Relaxed structures from a DFT study of these cases:
- Sn on Zn's site with added H near the interface of amorphous Al2O3 on ZnO(11-20)
- Sn on Zn's site near the interface of amorphous Al2O3 on ZnO(11-20)

They can include metastable forms and reference structures, such as a clean host or a free molecule. Learned potentials proposed many of the starting structures, and made any amorphous part.

A periodic cell (Al50HO139SnZn63, charge +2, net moment 1 μB), relaxed in r2SCAN:
254
Lattice="11.2082 0 0 0 10.4233 0 0 0 24.4161" pbc="T T T"
Zn 7.535 2.699 0.245
O 3.934 7.166 0.511
O 9.634 1.742 0.583
Zn 3.816 5.167 0.618
O 7.552 10.057 0.608
Zn 9.54 10.207 0.589
O 7.542 4.604 0.705
O 3.767 2.088 0.842
Zn 1.848 2.623 0.782
O 1.856 4.63 0.761
O 9.458 7.285 0.843
Zn 1.989 7.927 0.77
Zn 7.627 7.943 0.835
O 1.988 9.827 0.792
Zn 3.734 0.084 0.928
Zn 9.293 5.257 0.933
O 6.696 2.092 2.195
Zn 10.313 2.534 2.24
Zn 6.619 5.212 2.243
Zn 4.808 7.814 2.244
Zn 6.707 0.142 2.302
O 4.71 4.662 2.294
O 4.859 9.802 2.337
O 10.365 9.78 2.344
Zn 1.01 10.415 2.326
O 1.004 1.976 2.374
Zn 4.861 2.698 2.383
O 10.387 4.529 2.375
O 1.106 7.189 2.42
O 6.66 7.207 2.358
Zn 10.463 7.826 2.428
Zn 1.012 5.238 2.462
Zn 7.58 2.641 3.844
Zn 9.447 0 3.94
O 3.866 1.981 3.931
O 9.434 1.974 3.915
Zn 1.991 2.59 3.946
O 7.551 4.61 3.928
Zn 3.843 5.25 3.943
O 3.882 7.224 3.901
O 7.583 9.802 3.908
Zn 3.872 10.421 3.928
O 1.998 4.567 4.006
Zn 9.424 5.184 3.978
O 9.455 7.162 3.99
Zn 7.593 7.818 3.96
Zn 2.019 7.855 4.003
O 2 9.822 3.972
Zn 6.673 0.009 5.52
O 6.663 1.986 5.514
Zn 4.804 2.623 5.513
Zn 10.383 2.588 5.509
Zn 6.65 5.213 5.539
Zn 4.808 7.824 5.524
O 1.043 1.967 5.566
O 4.774 4.597 5.571
O 10.392 4.562 5.59
Zn 1.042 5.204 5.591
O 1.062 7.18 5.604
O 6.661 7.189 5.594
Zn 10.396 7.796 5.578
O 4.807 9.799 5.554
O 10.384 9.775 5.573
Zn 1.033 10.417 5.553
Zn 3.842 0.005 7.104
O 9.461 1.937 7.147
Zn 1.986 2.603 7.138
Zn 7.611 2.58 7.118
O 3.861 1.98 7.157
O 1.993 4.571 7.218
O 7.588 4.555 7.16
Zn 3.841 5.239 7.167
Zn 9.458 5.175 7.198
O 3.865 7.212 7.17
O 9.457 7.152 7.2
Zn 1.992 7.819 7.193
Zn 7.602 7.802 7.188
O 1.989 9.795 7.188
O 7.584 9.777 7.157
Zn 9.456 10.385 7.185
Zn 4.923 2.726 8.58
O 1.052 1.948 8.778
O 6.678 1.931 8.785
Zn 10.361 2.55 8.75
O 10.392 4.521 8.832
O 4.804 4.655 8.815
Zn 1.026 5.195 8.794
Zn 6.699 5.224 8.758
O 1.051 7.163 8.819
Zn 4.816 7.737 8.782
Zn 10.385 7.777 8.791
O 4.777 9.778 8.773
O 10.381 9.753 8.834
Zn 1.007 10.393 8.757
Zn 6.722 10.372 8.793
O 6.692 7.196 8.864
O 3.898 2.29 10.306
Zn 1.903 2.749 10.292
O 7.598 4.51 10.341
O 9.458 1.86 10.383
Zn 7.586 2.539 10.408
O 3.905 7.132 10.427
O 9.496 7.093 10.413
Zn 2.018 7.64 10.415
O 1.913 9.646 10.392
O 7.647 9.736 10.392
Sn 3.832 0.005 10.478
O 1.968 4.678 10.475
Zn 3.904 5.15 10.501
Zn 9.472 5.103 10.473
Zn 7.633 7.771 10.481
Zn 9.508 10.292 10.517
H 4.345 2.747 11.042
O 5.053 9.575 11.757
O 1.19 1.827 11.92
Zn 10.496 2.412 11.902
Zn 6.744 5.078 12.016
Zn 10.41 7.647 12.039
O 10.488 4.367 12.068
Zn 4.889 7.686 12.075
Zn 6.787 10.306 12.121
O 6.77 1.906 12.173
O 4.845 4.54 12.214
Zn 1.077 5.2 12.219
O 1.172 7.231 12.226
O 10.432 9.621 12.201
Zn 1.068 10.248 12.153
O 6.744 7.056 12.253
Zn 5.186 2.692 13.233
O 8.005 4.185 13.159
O 9.256 6.549 13.234
O 2.623 9.514 13.181
Al 2.035 2.514 13.345
O 2.424 4.231 13.312
O 7.995 9.301 13.265
O 9.368 1.532 13.406
O 3.564 1.661 13.415
O 3.721 6.869 13.413
Al 7.881 2.496 13.488
Al 2.266 7.841 13.529
Al 7.851 7.568 13.583
Al 9.667 4.851 13.654
Al 3.884 5.134 13.752
Al 9.573 9.957 13.922
Al 3.689 0.079 14.218
O 0.236 5.522 14.341
O 0.657 2.835 14.355
O 5.349 10.164 14.517
O 11.163 0.257 14.58
Al 10.46 1.937 14.843
O 6.773 2.031 14.798
O 4.893 4.052 14.804
O 9.959 8.38 14.848
O 9.534 3.654 15.046
Al 11.146 7.066 15.118
O 1.379 8.123 15.073
Al 1.304 4.285 15.336
O 7.543 7.333 15.335
Al 6.764 0.256 15.379
O 8.555 0.029 15.512
O 2.885 5.507 15.559
O 2.579 0.272 15.672
Al 0.997 9.829 15.718
Al 6.213 3.191 16.039
O 2.452 3.009 16.079
Al 3.805 4.084 16.329
O 6.834 4.856 16.269
O 5 7.703 16.311
Al 9 7.809 16.279
Al 6.351 6.553 16.434
O 10.195 1.811 16.6
O 10.315 6.665 16.615
Al 9.958 3.561 16.79
O 0.32 4.399 16.835
O 4.718 2.612 16.931
Al 3.174 1.524 16.964
Al 3.49 6.727 16.956
O 6.35 0.074 17.073
Al 9.466 0.197 17.1
O 11.136 9.747 17.201
O 7.349 2.743 17.364
O 4.535 5.331 17.478
O 1.776 6.757 17.671
O 8.731 8.816 17.668
Al 5.045 9.121 17.657
O 3.927 0.045 17.87
Al 7.442 4.614 17.949
Al 0.187 5.899 17.969
O 7.231 6.598 18.003
O 9.205 4.455 18.143
Al 7.048 1.257 18.252
O 3.903 7.861 18.396
O 2.143 1.555 18.491
O 8.696 0.737 18.627
O 2.811 4.117 18.915
Al 7.621 8.111 18.884
Al 11.13 9.031 18.866
Al 1.336 3.039 19.146
Al 4.516 4.513 19.093
O 10.715 7.303 19.103
Al 2.374 7.606 19.124
O 6.163 9.109 19.15
Al 2.844 0.104 19.248
O 6.272 4.171 19.235
O 1.659 9.201 19.287
O 10.872 2.385 19.361
O 0.402 4.74 19.376
Al 9.985 3.953 19.747
O 6.298 1.479 19.922
Al 9.701 1.263 20.105
O 10.408 9.949 20.181
O 8.653 2.786 20.298
Al 6.985 3.138 20.541
O 2.186 6.621 20.482
O 8.186 7.742 20.494
Al 5.749 10.26 20.47
Al 9.827 6.967 20.641
Al 2.348 4.795 20.718
O 3.946 10.287 20.672
O 4.208 4.74 20.825
O 1.755 3.047 20.912
O 9.502 5.239 20.903
O 6.894 4.396 21.808
O 11.054 7.668 21.755
O 6.671 9.654 21.845
O 1.396 0.146 22.009
O 10.143 1.16 21.967
Al 10.889 9.905 21.957
Al 5.309 5.09 22.142
O 5.475 6.85 22.142
Al 1.616 7.106 22.143
Al 7.12 7.789 22.126
Al 1.648 1.949 22.227
O 1.84 5.286 22.39
Al 3.15 10.106 22.354
Al 8.672 4.947 22.505
O 2.948 8.269 22.529
O 3.31 1.568 22.721
O 8.498 6.796 22.777
O 8.794 3.3 23.092
Al 10.115 2.254 23.37
Al 4.589 7.921 23.41
O 10.159 9.225 23.446
O 0.671 2.722 23.517
O 4.637 4.172 23.522
O 6.13 1.574 23.627
O 10.303 5.325 23.601
Al 10.218 7.373 23.562
O 4.526 9.806 23.582
Al 6.368 10.164 23.615
Al 4.558 2.394 23.676
Al 0.844 5.122 23.793
O 6.4 8.246 23.812
O 0.868 7.01 23.913

A periodic cell (Al50HO139SnZn63, charge +2, net moment 1 μB), relaxed in r2SCAN:
254
Lattice="11.2082 0 0 0 10.4233 0 0 0 24.4161" pbc="T T T"
Zn 7.525 2.697 0.235
O 3.929 7.16 0.502
O 9.643 1.735 0.582
Zn 3.813 5.16 0.609
O 7.552 10.051 0.598
Zn 9.539 10.203 0.581
O 7.542 4.597 0.706
O 3.765 2.083 0.843
Zn 1.845 2.616 0.777
O 1.854 4.623 0.751
O 9.457 7.28 0.84
Zn 1.984 7.921 0.755
Zn 7.626 7.933 0.818
O 1.988 9.819 0.799
Zn 3.734 0.078 0.915
Zn 9.293 5.25 0.929
O 6.694 2.085 2.195
Zn 10.316 2.528 2.235
Zn 6.616 5.207 2.237
Zn 4.809 7.811 2.221
Zn 6.71 0.135 2.289
O 4.71 4.653 2.286
O 6.659 7.202 2.349
O 4.86 9.799 2.329
O 10.367 9.775 2.34
Zn 1.01 10.411 2.326
O 1.009 1.973 2.378
Zn 4.859 2.689 2.384
O 10.389 4.521 2.371
Zn 1.014 5.232 2.449
O 1.103 7.182 2.411
Zn 10.464 7.821 2.418
Zn 7.586 2.637 3.835
O 3.872 1.979 3.948
O 9.442 1.971 3.917
Zn 1.996 2.585 3.949
O 7.555 4.606 3.923
Zn 3.847 5.241 3.932
O 3.884 7.215 3.878
Zn 7.595 7.811 3.946
O 7.59 9.794 3.896
Zn 3.875 10.421 3.915
Zn 9.452 10.419 3.933
O 2.002 4.562 3.997
Zn 9.428 5.177 3.969
O 9.455 7.155 3.983
Zn 2.023 7.85 3.982
O 2.006 9.816 3.974
O 6.674 1.974 5.506
Zn 4.816 2.604 5.535
Zn 10.396 2.584 5.506
Zn 6.655 5.211 5.529
Zn 4.808 7.83 5.485
O 4.808 9.802 5.545
Zn 6.679 10.422 5.504
O 1.057 1.958 5.58
O 4.786 4.579 5.558
O 10.398 4.558 5.584
Zn 1.045 5.204 5.574
O 1.067 7.179 5.587
O 6.658 7.188 5.59
Zn 10.403 7.793 5.561
O 10.399 9.772 5.565
Zn 1.049 10.409 5.557
Zn 3.874 0.022 7.113
Zn 7.614 2.565 7.108
O 7.592 4.54 7.146
Zn 3.833 5.199 7.134
O 3.844 7.169 7.107
O 7.601 9.779 7.14
O 9.475 1.941 7.153
O 3.9 1.997 7.219
Zn 2.009 2.575 7.152
O 1.995 4.543 7.194
Zn 9.462 5.166 7.188
O 9.462 7.142 7.181
Zn 1.994 7.836 7.17
Zn 7.621 7.808 7.167
O 2.015 9.812 7.208
Zn 9.468 10.39 7.169
Zn 4.897 7.594 8.643
Zn 4.897 2.764 8.699
Zn 1.017 5.166 8.748
O 1.025 7.13 8.749
O 4.861 9.645 8.674
Zn 1.016 0.003 8.768
O 6.663 1.945 8.776
O 1.101 1.98 8.829
Zn 10.395 2.541 8.752
O 10.39 4.511 8.827
O 4.796 4.743 8.842
Zn 6.743 5.185 8.761
Zn 10.374 7.789 8.767
O 10.393 9.761 8.812
Zn 6.734 10.386 8.773
O 6.752 7.155 8.861
Zn 1.95 2.817 10.345
O 7.636 4.501 10.345
O 9.497 1.847 10.378
Zn 7.646 2.531 10.36
O 9.532 7.1 10.414
Zn 1.844 7.5 10.421
O 3.864 7.506 10.416
O 1.786 9.549 10.388
Sn 3.829 9.724 10.438
O 7.672 9.733 10.358
H 3.914 1.514 10.537
O 3.966 2.499 10.502
O 1.987 4.794 10.464
Zn 9.511 5.108 10.486
Zn 3.912 5.177 10.533
Zn 7.664 7.773 10.482
Zn 9.54 10.28 10.512
O 1.208 1.845 11.93
Zn 10.5 2.399 11.928
O 5.137 9.511 11.879
Zn 6.821 5.088 12.039
O 6.76 1.898 12.079
O 10.506 4.358 12.075
Zn 10.406 7.665 12.066
Zn 6.846 10.308 12.093
O 4.886 4.701 12.192
O 10.452 9.636 12.2
Zn 1.088 10.278 12.154
Zn 1.08 5.186 12.29
O 6.817 7.052 12.26
O 1.162 7.217 12.259
Zn 4.981 7.641 12.263
Zn 4.942 2.68 12.39
O 2.667 9.513 13.13
O 8.029 4.148 13.164
O 2.487 4.209 13.244
O 9.275 6.522 13.229
O 8.036 9.298 13.236
O 9.336 1.546 13.411
O 3.606 1.676 13.381
Al 2.064 2.508 13.377
O 3.706 6.856 13.441
Al 7.794 2.464 13.456
Al 2.272 7.858 13.536
Al 7.91 7.578 13.605
Al 9.676 4.829 13.668
Al 3.912 5.114 13.786
Al 9.584 9.97 13.93
Al 3.743 0.1 14.18
O 0.664 2.857 14.355
O 0.267 5.522 14.359
O 11.165 0.282 14.572
O 5.365 10.104 14.55
O 6.82 1.988 14.82
Al 10.445 1.97 14.839
O 4.911 4.117 14.849
O 9.97 8.364 14.823
O 9.569 3.683 15.075
Al 11.173 7.07 15.132
O 1.389 8.155 15.067
O 7.561 7.349 15.341
Al 6.767 0.258 15.391
Al 1.296 4.285 15.393
O 8.562 10.399 15.52
O 2.593 0.297 15.622
O 2.849 5.5 15.573
Al 1.009 9.863 15.71
Al 6.199 3.205 15.961
O 2.456 3.009 16.069
Al 3.818 4.085 16.322
O 6.866 4.863 16.255
O 5.001 7.684 16.306
Al 9.018 7.825 16.284
Al 6.363 6.547 16.427
O 10.18 1.808 16.593
O 10.332 6.675 16.621
Al 9.946 3.554 16.818
Al 3.192 1.525 16.941
O 4.723 2.605 16.92
O 0.318 4.382 16.886
Al 3.491 6.718 16.961
O 6.358 0.064 17.086
Al 9.463 0.197 17.101
O 11.142 9.753 17.189
O 7.333 2.758 17.346
O 4.532 5.326 17.486
Al 5.049 9.115 17.643
O 1.771 6.756 17.676
O 8.759 8.812 17.694
O 3.919 0.033 17.844
Al 7.43 4.592 17.936
Al 0.187 5.901 17.991
O 7.227 6.6 18.003
Al 7.038 1.277 18.238
O 9.197 4.459 18.162
O 3.899 7.865 18.389
O 2.14 1.55 18.465
O 8.687 0.75 18.621
O 2.798 4.111 18.904
Al 7.616 8.105 18.885
Al 11.119 9.03 18.855
Al 1.331 3.028 19.129
Al 4.507 4.5 19.09
O 10.713 7.301 19.11
Al 2.373 7.613 19.121
Al 2.841 0.101 19.226
O 6.266 4.168 19.238
O 6.155 9.097 19.15
O 10.862 2.39 19.343
O 1.65 9.204 19.28
O 0.408 4.746 19.412
Al 9.981 3.955 19.758
O 6.294 1.479 19.917
Al 9.694 1.265 20.096
O 10.402 9.951 20.174
O 8.652 2.784 20.31
Al 6.98 3.136 20.538
O 2.185 6.626 20.477
O 8.181 7.739 20.498
Al 5.746 10.257 20.458
Al 9.82 6.964 20.64
Al 2.317 4.791 20.693
O 3.939 10.287 20.658
O 4.188 4.733 20.819
O 1.749 3.028 20.897
O 9.491 5.239 20.911
O 6.883 4.389 21.812
O 11.045 7.663 21.755
O 6.663 9.652 21.84
Al 10.884 9.902 21.95
O 1.39 0.14 22.011
O 10.145 1.16 21.963
Al 5.293 5.084 22.129
O 5.467 6.844 22.136
Al 1.609 7.099 22.134
Al 7.112 7.785 22.119
Al 1.642 1.943 22.219
Al 3.145 10.102 22.339
O 1.821 5.277 22.372
Al 8.657 4.943 22.507
O 2.939 8.265 22.526
O 3.302 1.563 22.721
O 8.484 6.791 22.785
O 8.787 3.295 23.097
Al 10.112 2.251 23.366
Al 4.581 7.916 23.398
O 10.156 9.22 23.442
O 0.668 2.727 23.512
O 4.63 4.167 23.517
O 6.123 1.57 23.628
O 10.296 5.319 23.599
Al 10.214 7.366 23.556
O 4.519 9.803 23.572
Al 6.362 10.159 23.607
Al 4.551 2.391 23.672
Al 0.837 5.106 23.781
O 6.389 8.243 23.808
O 0.864 6.998 23.907

A periodic cell (Al50HO139SnZn63, charge +2, net moment 1 μB), relaxed in r2SCAN:
254
Lattice="11.2082 0 0 0 10.4233 0 0 0 24.4161" pbc="T T T"
Zn 7.521 2.695 0.236
O 3.93 7.157 0.51
O 9.644 1.731 0.586
Zn 3.812 5.157 0.614
O 7.551 10.047 0.603
Zn 9.539 10.199 0.586
O 7.54 4.592 0.717
O 3.764 2.08 0.847
Zn 1.843 2.613 0.779
O 1.852 4.62 0.759
O 9.455 7.276 0.844
Zn 1.983 7.915 0.764
Zn 7.623 7.929 0.821
O 1.987 9.813 0.807
Zn 3.733 0.074 0.916
Zn 9.293 5.245 0.93
O 6.692 2.079 2.196
Zn 10.317 2.526 2.238
Zn 6.614 5.206 2.245
Zn 4.806 7.804 2.234
Zn 6.709 0.128 2.296
O 4.707 4.651 2.295
O 4.859 9.792 2.33
O 10.364 9.771 2.348
Zn 1.008 10.406 2.331
O 1.009 1.968 2.383
Zn 4.858 2.686 2.387
O 10.389 4.52 2.377
O 1.105 7.179 2.425
O 6.659 7.201 2.357
Zn 10.464 7.816 2.423
Zn 1.015 5.228 2.459
Zn 7.587 2.635 3.83
O 9.442 1.97 3.922
O 7.556 4.603 3.929
Zn 3.845 5.236 3.944
O 3.885 7.211 3.897
O 7.587 9.794 3.91
Zn 3.876 10.412 3.913
Zn 9.449 10.418 3.94
O 3.875 1.972 3.953
Zn 2 2.58 3.951
O 2 4.557 4.01
Zn 9.43 5.175 3.977
O 9.46 7.154 3.994
Zn 2.022 7.844 4.002
Zn 7.599 7.811 3.951
O 2.005 9.812 3.982
O 6.676 1.971 5.506
Zn 4.817 2.609 5.539
Zn 10.4 2.582 5.51
Zn 6.657 5.215 5.532
Zn 4.814 7.804 5.513
O 4.821 9.78 5.537
Zn 6.685 10.418 5.524
O 1.058 1.958 5.582
O 4.788 4.582 5.571
O 10.397 4.556 5.593
Zn 1.047 5.197 5.593
O 1.066 7.173 5.611
O 6.673 7.19 5.598
Zn 10.402 7.792 5.577
O 10.38 9.771 5.583
Zn 1.029 10.408 5.553
Zn 3.825 0.003 7.045
Zn 7.648 2.595 7.068
O 9.487 1.931 7.161
O 3.878 1.966 7.193
Zn 2.001 2.602 7.154
O 1.996 4.568 7.222
O 7.604 4.558 7.15
Zn 3.854 5.192 7.172
Zn 9.478 5.176 7.206
O 3.873 7.169 7.155
O 9.473 7.155 7.21
Zn 2.006 7.796 7.197
Zn 7.614 7.789 7.196
O 1.992 9.775 7.186
O 7.586 9.776 7.187
Zn 9.471 10.378 7.205
O 6.712 1.977 8.736
Zn 4.862 2.65 8.724
O 4.745 9.719 8.707
O 1.097 1.949 8.805
Zn 10.412 2.551 8.758
O 10.418 4.521 8.831
O 4.795 4.589 8.838
Zn 1.059 5.184 8.823
Zn 6.692 5.173 8.754
Zn 4.827 7.676 8.757
Zn 10.415 7.764 8.798
O 10.427 9.742 8.842
Zn 1.033 10.409 8.75
Zn 6.743 10.379 8.803
O 1.091 7.17 8.852
O 6.698 7.153 8.858
H 5.956 0.766 10.184
O 7.63 4.514 10.333
O 9.506 1.837 10.379
O 3.903 1.973 10.432
Zn 7.67 2.553 10.367
Zn 1.995 2.674 10.355
O 9.536 7.079 10.417
O 3.921 7.152 10.425
Zn 2.041 7.687 10.442
O 7.705 9.662 10.364
O 2.065 9.753 10.387
Sn 3.952 10.387 10.422
O 2 4.617 10.472
Zn 9.512 5.093 10.487
Zn 3.898 5.155 10.498
Zn 7.663 7.701 10.474
Zn 9.553 10.269 10.532
O 5.036 9.572 11.801
Zn 10.508 2.397 11.935
O 1.199 1.809 11.969
Zn 6.786 5.071 12.033
O 6.778 1.866 12.076
O 10.515 4.357 12.069
O 4.876 4.546 12.148
Zn 10.43 7.628 12.07
Zn 4.894 7.66 12.099
Zn 6.826 10.256 12.096
Zn 1.108 5.176 12.234
O 6.748 7.049 12.246
O 1.206 7.225 12.219
O 10.488 9.608 12.192
Zn 1.116 10.254 12.216
Zn 4.911 2.554 12.276
O 8.027 4.137 13.134
O 9.239 6.515 13.204
O 8.044 9.274 13.214
O 2.668 9.479 13.179
O 2.467 4.204 13.28
O 9.333 1.53 13.406
O 3.591 1.641 13.372
Al 2.056 2.497 13.41
O 3.739 6.814 13.414
Al 7.793 2.459 13.459
Al 7.864 7.557 13.583
Al 2.297 7.808 13.552
Al 9.673 4.831 13.656
Al 3.95 5.065 13.718
Al 9.588 9.949 13.925
Al 3.743 0.077 14.199
O 0.249 5.533 14.341
O 0.642 2.857 14.359
O 5.389 10.099 14.5
O 11.169 0.27 14.571
O 6.815 1.991 14.822
Al 10.433 1.959 14.836
O 9.976 8.351 14.821
O 4.908 4.134 14.86
O 9.549 3.68 15.062
Al 11.176 7.064 15.15
O 1.398 8.134 15.08
O 7.542 7.346 15.328
Al 6.768 0.258 15.384
Al 1.296 4.299 15.373
O 8.56 10.387 15.508
O 2.598 0.289 15.635
O 2.816 5.512 15.604
Al 1.013 9.848 15.712
O 2.457 3.004 16.04
Al 6.188 3.21 15.96
Al 3.804 4.103 16.315
O 6.865 4.865 16.252
O 4.987 7.696 16.31
Al 9.002 7.816 16.271
Al 6.342 6.545 16.424
O 10.165 1.805 16.589
O 10.317 6.668 16.626
Al 9.94 3.557 16.803
Al 3.189 1.535 16.945
O 4.711 2.62 16.926
O 0.312 4.385 16.87
Al 3.47 6.721 16.964
O 6.347 0.065 17.074
Al 9.456 0.188 17.097
O 11.14 9.749 17.189
O 7.321 2.757 17.346
O 4.532 5.338 17.485
Al 5.039 9.112 17.649
O 1.754 6.768 17.69
O 8.75 8.81 17.681
O 3.92 0.04 17.852
Al 7.426 4.593 17.93
Al 0.177 5.899 17.99
O 7.22 6.603 17.995
Al 7.03 1.274 18.233
O 9.193 4.452 18.157
O 3.888 7.868 18.396
O 2.136 1.556 18.466
O 8.68 0.744 18.618
O 2.794 4.117 18.904
Al 7.613 8.105 18.88
Al 11.115 9.028 18.857
Al 1.325 3.032 19.131
Al 4.506 4.503 19.083
O 10.703 7.301 19.113
Al 2.364 7.616 19.131
O 6.154 9.1 19.148
Al 2.836 0.106 19.229
O 6.264 4.173 19.237
O 10.859 2.384 19.349
O 1.643 9.209 19.29
O 0.398 4.741 19.404
Al 9.974 3.95 19.753
O 6.288 1.479 19.914
Al 9.688 1.26 20.095
O 10.394 9.947 20.178
O 8.647 2.78 20.31
Al 6.974 3.135 20.532
O 2.181 6.624 20.485
O 8.173 7.736 20.496
Al 5.742 10.257 20.458
Al 9.813 6.961 20.643
Al 2.323 4.79 20.699
O 3.934 10.287 20.662
O 4.19 4.729 20.818
O 1.748 3.031 20.899
O 9.487 5.235 20.91
O 6.881 4.384 21.813
O 11.041 7.655 21.761
O 6.658 9.65 21.841
O 1.386 0.14 22.015
O 10.139 1.158 21.967
Al 10.879 9.902 21.953
Al 5.292 5.081 22.131
O 5.463 6.841 22.14
Al 1.606 7.095 22.142
Al 7.108 7.782 22.119
Al 1.639 1.944 22.221
Al 3.142 10.1 22.342
O 1.825 5.274 22.381
Al 8.654 4.939 22.505
O 2.936 8.263 22.533
O 3.299 1.562 22.726
O 8.482 6.788 22.785
O 8.784 3.294 23.105
Al 10.11 2.249 23.37
Al 4.579 7.913 23.404
O 10.155 9.217 23.445
O 0.666 2.728 23.515
O 4.629 4.165 23.52
O 6.121 1.566 23.633
O 10.294 5.317 23.602
Al 10.213 7.362 23.558
O 4.517 9.8 23.576
Al 6.361 10.155 23.61
Al 4.549 2.388 23.675
Al 0.836 5.101 23.786
O 6.389 8.241 23.81
O 0.863 6.994 23.915
